Simulation summary

Q: What does HISS give for Cs2NaVO4 [#11]?
A: The computed widest gap in the density of states around EF is 6.303 eV and the computed occupied-unoccupied gap is 6.303 eV.

Task: estimate the DFT-r2SCAN result for the VMn2Zn (110) surface [#123] (8.2 Å film) (remark: doubtful).
Answer: vacuum work function 4.59 eV

Q: What does MACE-MPA-0 (machine-learned potential) give for the NbRu3Ge2 (110) surface [#123] (4.2 Å film)?
A: The specific surface energy is 1.58 J/m².

Task: estimate the DFT-r2SCAN result for Nb2MoSiGe [#26].
Answer: DOS near EF (about ±0.4 eV) 0.589 states/eV per atom, Voigt–Reuss–Hill shear modulus 116.5 GPa, Young's modulus E in the Hill approximation 294.1 GPa, energy relative to the composition-weighted average of Nb2MoSi2 and Nb2MoGe2 in their P4/mbm forms 1.015 meV/atom, isotropic Poisson ratio (VRH) 0.262 and polycrystalline longitudinal sound velocity 6.695 km/s

Task: estimate the LAK result for Mo2WAl [#123].
Answer: DOS near EF (about ±0.4 eV) 0.763 states/eV per atom

Q: What does DFT-r2SCAN give for the Ga_Cd defect in orthorhombic Cd2SnO4 (1 in 8)?
A: The unit cell dimension a is 5.503 Å, the unit cell dimension b is 10.05 Å, the c-axis lattice parameter is 3.203 Å, the doped-site bond distance d_avg, averaged over the 6 nearest neighbours is 2.176 Å and the per-atom volume change ΔV/V0 is -0.240 %.

Q: What does DFT-HSE06 give for the neutral V_Au defect in Ta4AuSiC2 [#187] (32-atom cell, from the pure elements) (remark: doubtful: it includes the strain energy of another functional's geometry)?
A: The ΔEf is 2.52 eV.

Q: What does PBEsol+DMFT give for MnNb2S6 [#12] (remark: not the ground state)?
A: The largest long-lived d-shell local moment in the paramagnetic state is 3.201 μ_B and the largest instantaneous d-electron local moment is 3.414 μ_B.

Q: What does PBEsol+D3(BJ) give for the Pb2AuI7 (100) surface [#2] (8.6 Å film) (remark: doubtful: it includes the strain energy of another functional's geometry)?
A: The specific surface energy is 0.33 J/m².

Q: What does DFT-PBEsol give for the In_Al defect (site 1 of 4) in Al [#157] (1 in 54)?
A: The unit cell dimension a is 7.806 Å, the c-axis lattice parameter is 2.855 Å, the doped-site bond distance d_avg, averaged over the 11 nearest neighbours is 2.889 Å and the per-atom volume change ΔV/V0 is 1.096 %.

Q: What does DFT-HSE06 give for the Ca3Pt2In3 (10-10) surface [#189] (12.7 Å film) (remark: doubtful: it includes the strain energy of another functional's geometry)?
A: The specific surface energy is 0.85 J/m².

Task: estimate the DFT-HSE06 result for NaH3PNO3 [P63].
Answer: computed widest gap in the density of states around EF 7.079 eV and computed occupied-unoccupied gap 7.079 eV